Calculated properties

At the HSE06 on r2SCAN geometries level, an O atom (neighbours Ga at 1.81 Å (which has 4 O), Ga at 1.91 Å (6 O), In at 2.23 Å (6 O); H at 2.10 Å; 2.1 Å from the defect) at interstitial H (charge 0; as H on metal; nearest metals Zn at 1.7 Å, Ga at 2.2 Å, Ga at 2.7 Å, In at 2.9 Å and Zn at 3.2 Å) in amorphous InGaZnO4 (cooled at 3 K/ps) (remark: a learned potential made the glass; this form is never the stable one in HSE06) shows a ¹⁷O isotropic hyperfine coupling constant of -34.9 MHz, a smallest-magnitude principal component of the oxygen-17 hyperfine interaction of -13.5 MHz, an intermediate-magnitude principal component of the oxygen-17 hyperfine interaction of -14.3 MHz and a principal value of A(¹⁷O) with the largest magnitude of -76.8 MHz.